Q: What does DFT-PBE give for the WMoGe2Si2(010) surface [Cm] (8.2 Å film)?
A: The calculated bandgap energy is 0.0 eV.